Computed values

Al$_2$CoSO$_8$ [#65], -1.6% biaxial strain parallel to (001) by DFT-HSE06 -> longest Al–X distance (X = first-shell neighbor) 1.965 Å, out-of-plane strain normal to (001) 0.718 %
MnPt$_2$Li intermetallic [#225] by DFT-r2SCAN (remark: not the ground state) -> magnetization M 1.13 μB per atom
SrIr$_3$In$_2$ intermetallic [#191] by SCAN+rVV10 -> electronic density of states near the Fermi level (within about 0.2 eV) 0.627 states/eV per atom
Ga3Al5As8 [Cm], +1.5% uniaxial strain along [001] by GFN1-xTB (tight binding) -> energy relative to the unstrained structure 1.232 meV per atom, σ (uniaxial, tension positive) 1.169 GPa
Ta$_4$Ni intermetallic [#87], lattice fixed to that of Ta$_4$Pd by DFT-HSE06 -> calculated band-gap energy 0.00 eV
In$_4$ZnP$_4$S [#160] by SevenNet-0 (machine-learned potential) -> volume per atom 25.5 Å3/atom
chromium aluminum gallium boride Cr$_6$Al$_2$GaB$_6$ [#12] by PBEsol+DMFT -> calculated band-gap energy 0.00 eV
beryllium copper lead selenide BeCu$_2$PbSe$_4$ [#39] by DFT-PBEsol -> enthalpy of formation -0.31 eV/atom
PdNi3GeSi3 [R3] by DFT-r2SCAN -> length of lattice vector a 6.458 Å, unit-cell parameter c 8.205 Å, crystallographic density D$_x$ 7.385 g/cm3, ⟨d$_{NN}$⟩ 2.383 Å
C$_6$H$_8$Cl$_6$Cu$_2$N$_4$ [#2], -2.4% biaxial strain parallel to (001) by r2SCAN+D3(BJ) (remark: not the ground state; doubtful) -> average electron effective mass 2.91 mₑ
vanadium nitride V$_2$N [#136] by DFT-PBEsol -> minimum optical phonon frequency ω$_{min}$ at the Γ point (imaginary modes negative) -110.4 cm-1
Al4ZrGeSe10 [Amm2] by DFT-HSE06 -> calculated band-gap energy 0.45 eV
magnesium mercury selenide Mg$_3$Hg$_4$Se$_7$ [#160] by DFT-PBEsol -> single-crystal elastic constant C44 12.79 GPa, Poisson's ratio (Voigt–Reuss–Hill average) 0.368, polycrystalline longitudinal sound velocity 3.348 km/s, S-wave velocity of the polycrystalline material 1.530 km/s, elastic Debye temperature θ$_D$ 169.7 K
indium vanadium nickel selenide InV$_4$NiSe$_8$ [#216] by optB88-vdW (remark: doubtful: it includes the strain energy of another functional's geometry) -> enthalpy of formation -0.62 eV/atom
LaAu$_4$Pb$_3$ intermetallic [#123] by DFT (LDA) (remark: doubtful) -> electronic density of states near the Fermi level (within about 0.2 eV) 0.384 states/eV per atom
Y$_4$CdAuZn$_2$ intermetallic [#25] by DFT-r2SCAN -> calculated band-gap energy 0.00 eV